Simulation summary

Calculations on NbWB4 [R-3m, #166] (superlattice with a 2 + 2 repeat) with DFT-r2SCAN yield a density of 9.331 g cm⁻³, a mean nearest-neighbor separation of 1.945 Å, a lattice parameter along the a axis of 3.030 Å, a c lattice constant of 42.98 Å, a mean interatomic distance between tungsten and its 10 nearest neighbouring atoms of 2.351 Å and a mean interatomic distance between niobium and its 10 nearest neighbouring atoms of 2.414 Å.